Calculated properties

compound & space group & system & method & remark & result \\
\hline
bare β-Ga2O3(010) & - & ordered monolayer of the phosphonic acid C12H27O3P (R-PO(OH)2 → RPO3H* + H*, R = dodecyl, H* on a surface anion), 1.46 molecules per nm², 1 per cell & BEEF-vdW on rev-vdW-DF2 geometries & this kind of calculation missed its lab check; such changes were mostly too negative; protons moved, so the layer isn't quite the equation's product & work function change upon coating (vacuum level shift, no band bending) 0.27 eV \\
CHCHCH* → CHCHC* + H* on the Al-terminated NiAl(100) surface & - & - & harmonic transition-state theory on rev-vdW-DF2 & this method missed its lab check on barriers & log10(k_1/s⁻¹), forward step, T = 200 °C -6.8; log10(k_1/s⁻¹), forward step, T = 300 °C -3.3; log10(k_1/s⁻¹), forward step, T = 400 °C -0.8; log10 of the reverse rate constant in s⁻¹ at 300 °C, per site at unit coverages 4.3 \\
aqueous cleavage of the Ge-Ge bond of Ge(GeH3)2(OH)-GeH3 (a cluster model of germanium) by F⁻ with NH4⁺ & - & 3 further explicit waters, etchant at 1 mol/L, its parts already together, direct path with no adduct & ωB97M-V/C-PCM//B3LYP-D4 & this method missed its lab check; ωB97M-V's barriers for Ge and SiGe are far above those from measured etch rates & ΔG‡ at 25 °C (maximum rise in G from the reactants or any prior minimum) 129.5 kJ mol⁻¹; base-10 logarithm of the per-bond Eyring rate in s⁻¹ at 25 °C and a pre-associated etchant concentration of 1 mol L⁻¹ -9.9 \\
substitutional chlorine impurity (Cl_O) in an amorphous oxide of Ga and Zn in the atomic ratio 1:1 & - & at an O site originally bonded to Ga at 1.83 Å, Ga at 1.84 Å, Zn at 1.98 Å & HISS & a learned potential made the glass; not checked against measurements; one site in one model; one of its charges may have a lower form; the ion has left its site, so it's more like an interstitial near a neutral vacancy; includes a lasting rearrangement of the glass & E_CBM - E(-/+) 0.35 eV \\
oxygen out-diffusion at the Si-terminated C49-TiSi2(021) surface & - & axes a < c < b, 1.2 O atoms/nm², from its most stable site 2.37 to 4.73 Å deep to that up to 2.37 Å deep & rev-vdW-DF2 + harmonic transition-state theory & not checked against measurements; the real surface would probably be partly covered by its own adatoms & log10 of the rate coefficient in 1/s at 200 °C 8.5; log10 of the rate coefficient in 1/s at 300 °C 9.3; log10 of the rate coefficient in 1/s at 400 °C 9.8 \\
hexagonal MoP & P-6m2 & interstitial Ti atom & r2SCAN & - & Bader charge on Ti 1.13 e; local magnetic moment on Ti 0 μB; relaxation volume 17.1 Å3; minimum Ti-P distance 2.32 angstrom; minimum Ti-Mo distance 2.44 angstrom \\
vapor-phase ligand redistribution TaI5 + Al(N(CH3)2)3 → Ta(N(CH3)2)I4 + Al(N(CH3)2)2I & - & - & ωB97X-D3(BJ) & - & ΔS_rxn at 298 K and 1 bar 31.1 J/(mol K); ΔZPE_rxn 1.6 kJ mol⁻¹ \\
ZB InP & - & interstitial Si atom, charge +2 & r²SCAN + T-matrix & not checked against measurements; the defect's scattering is probably a little low; a charged defect's resonance can depend on the cell's size & f_res,min from the phonon scattering phase shifts, sharp or broad resonance 2.4 THz \\
reaction SiHCl3* → SiCl3* + H* on Si-terminated MnP-type RhSi(011) (axes b < a < c) precovered with 3.8 CH2CHCH2 per nm² & - & 1.58 nm² cell & rev-vdW-DF2 & this method missed its lab check on clean surfaces' barriers; the layer has a lower arrangement that the search missed; the layer rearranges into a higher form than its reference, and a lower one may exist; further bonds break past the saddle & forward activation barrier from the adsorbed reactant 0.55 eV \\
zinc-blende GeSi & F-43m & interstitial C, ordered model, charge +1, 1 unpaired electron, no free-carrier scattering, 1e20 defects/cm³ & HSE06 (partly with r²SCAN force constants) + T-matrix and Boltzmann transport & the same calculation in r2SCAN missed its lab check on dopants that give free carriers; leaves out scattering by the defect's spin or reorientation; from a small supercell, whose images affect the defect strongly; the real, disordered material conducts heat much less well & lattice thermal conductivity at 300 K with a boundary scattering length of 20 nm 7.96 W/m·K; lattice thermal conductivity at 300 K with a boundary scattering length of 100 nm 15.8 W/m·K; lattice thermal conductivity at 300 K with a boundary scattering length of 1000 nm 26.4 W/m·K \\
amorphous In-Zn-O with In:Zn = 1:3 & - & Zn atom (bonded to 5 O at 1.97 to 2.29 Å), defect-free, quenched sample 7 & r2SCAN & such values missed their lab check; a learned potential made the glass & ⁶⁷Zn quadrupolar coupling constant C_Q -20.9 MHz; quadrupole asymmetry parameter η 0.57 \\
hydroxylated monoclinic HfO2(-111), with 2.3 terminal OH and 2.3 bridging OH per nm² & - & band of the antisymmetric Mo-F stretch of F bonded to Mo (mixed with the Mo-O stretch of OH bonded to Hf and Mo; one mode per cell) at the reacting site after the step O-MoF5* + H2O → O-MoF4(OH)* + HF (earlier: MoF6 binds at O-H and loses F as HF), 1.3 nm² cell & PBEsol & not checked against measurements; other bonds also changed, which the equation doesn't show; the product may have lower forms; rough, from few k-points & I_IR per cell (in-plane, x + y) 260 km/mol \\
gaseous GeH3(SiH3) & - & name: (silyl)germane & binary-encounter-Bethe (BEB) theory on Hartree-Fock orbitals with an ωB97M-V threshold & this method missed its lab check & σ_max (total electron-impact ionization) 9.10 Å² \\
single Zn adatom at a triangular-microfacet step edge (B step) on the (0001) face of Ru & - & - & transition-state theory on RPBE with PBEsol's prefactor & the same calculation in r2SCAN+rVV10 missed its lab check on barriers & terrace diffusion hop rate per path at 25 °C 8.2e+10 s⁻¹ \\
gaseous SnH3Br & - & name: bromotrihydridotin & G0W0@ωB97X-D3(BJ)//ωB97X-D3(BJ) & not checked against measurements & electron binding energy of occupied level 2, numbered downward from the highest with degenerate levels taken together 12.1 eV; electron binding energy of occupied level 3, numbered downward from the highest with degenerate levels taken together 12.7 eV; electron binding energy of occupied level 4, numbered downward from the highest with degenerate levels taken together 17.5 eV; electron binding energy of occupied level 5, numbered downward from the highest with degenerate levels taken together 23.9 eV \\
clean palladium (111) surface & - & ordered monolayer of the amine C12H27N (R-NH2 → RNH2*, R = dodecyl), 5.09 molecules per nm², 1 per cell & optB88-vdW on rev-vdW-DF2 geometries & not checked against measurements; r2SCAN+rVV10's magnetism here may be an artefact & ΔE_rxn per molecule (vs uncoated surface + gas, negative if favourable) -2.11 eV \\
amorphous 2:1:1 indium-gallium-zinc oxide & - & In atom (bonded to 5 O; 2.69 Å from the defect) at interstitial H (charge +1; as a hydroxyl; nearest metals Zn at 2.6 Å, In at 2.7 Å, In at 3.0 Å, In at 3.0 Å and In at 3.0 Å) & HSE06 on r²SCAN geometries & such values missed their lab check, which had only other elements; a learned potential made the glass; includes a lasting rearrangement of the glass & quadrupole coupling constant C_Q of ¹¹⁵In 276 MHz \\
Al2SbAs & P-4m2 & Cu on Al's site, an ordered alloy & r²SCAN+rVV10 with HSE06 band edges & a further charge may be stable; this method missed its lab check & most positive stable charge state 0.00 e; minimum stable charge state -2 e \\
Si(110) with adsorbed H covering the rest of the surface & - & band of the bend of SiH bonded to Ge and two Si (2 modes per cell) at the reacting site after the step AsH3(g) → AsH2* + H* (at two bonded surface atoms (bare Ge and bare Ge)), 1.3 nm² cell & PBEsol & not checked against measurements; the product may have lower forms; rough, from few k-points & I_IR per cell (in-plane, x + y) 440 km/mol \\
cubic W & Pm-3n & Ga diffusion via vacancies, on W's site, paired with a vacancy of W & r2SCAN & not checked against measurements & migration barrier in all three dimensions 3.07 eV; highest saddle-point energy for solute jumps, relative to the most stable solute–vacancy pair 2.01 eV; solute–vacancy binding energy (positive = attractive) 0.30 eV \\
amorphous 3:1:1 indium-gallium-zinc oxide & - & In atom (bonded to 5 O at 2.06 to 2.41 Å), defect-free, quenched sample 7 & r2SCAN & such values missed their lab check, which had only other elements; a learned potential made the glass; the sign means little, as η is near 1 & quadrupole coupling constant C_Q of ¹¹⁵In 236 MHz; quadrupole asymmetry parameter η 0.99 \\
amorphous SiCN:H dielectric whose H atomic fraction is 21% (represented by Si46N32C26H28) & - & reaction Si-C + H2 → Si-H + H-C of one molecule with one Si-C bond, at one 2.03 Å bond picked for a low transition state, with the attacked Si bonded to 2 N and 2 C, and the leaving C to 4 Si at angles of 112°, 121° and 131° to the bond & transition-state theory on r²SCAN+rVV10 & not checked against measurements; the glass is a bond-switching model; other bonds change too; this glass's gap and easiest reactions may be those of defects; may be several orders of magnitude too high; no tunnelling or back reaction & decadic logarithm of the rate coefficient in s⁻¹ for a molecule in the site neighbouring the bond at 25 °C -10.1; log₁₀ k_eff (effective rate per bond in s⁻¹, equilibrium with 1 bar gas, 25 °C) -17.6 \\
amorphous Co50Mo50 & - & melt-quenched, begun with parallel moments, atoms at rest & LDA + Kubo-Greenwood on PBEsol geometries & the same calculation in PBEsol missed its lab check on glasses; a learned potential made the glass & residual resistivity of the spin channel parallel to the starting moments 210 μΩ cm; channel-resolved ρ_0, spin antiparallel to the initial moments 210 μΩ cm \\
vapor-phase oxidative addition (OA) step Co(CH2CHCH2)(CO)2 + HI → CoH(CH2CHCH2)I(CO)2 & - & - & r²SCAN-D4//ωB97X-D3(BJ) & the same calculation in ωB97M-V missed its lab check on activation energies & H(TS) − ΣH(isolated starting reactants) at 298 K for step 2 of 2 on the singlet path -27.9 kJ mol⁻¹ \\